We ran Stillinger-Weber (force field) on Cd3Hg2ZnTe6 [Cm] and found that its incompressibility is 44 GPa.

When SbGaCl6 [R-3] is calculated with PBEsol, the incompressibility is 28 GPa.

When TaNbSe [P4mm] is calculated with rVV10, the incompressibility is 78 GPa.

We ran MACE-MPA-0 (machine-learned potential) on MoFe3B4 [Cc] and found that its incompressibility is 244 GPa.

When In3Al3As2Sb4 [P3m1] is calculated with SG4, the incompressibility is 53 GPa.

When In5GaP6 [P3m1] is calculated with GFN1-xTB (tight binding), the incompressibility is 69 GPa.

When BaSiP2O8 [C2/m] is calculated with MACE-MPA-0 (machine-learned potential), the incompressibility is 80 GPa.

We ran MACE-MPA-0 (machine-learned potential) on Ba2NiAg3Si2 [P3m1] (keeping the Ba2NiCu3Si2 lattice) and found that its incompressibility is 85 GPa.

When FeSi5 [I4/mcm] is calculated with r2SCAN, the incompressibility is 148 GPa.

We ran MACE-MPA-0 (machine-learned potential) on ScAgGa [P-6m2] and found that its incompressibility is 79 GPa.

We ran r2SCAN on Ag7Cu [C2/m] and found that its incompressibility is 108 GPa.

We ran r2SCAN on Sc5Co4Ge [P4/mmm] and found that its incompressibility is 97 GPa.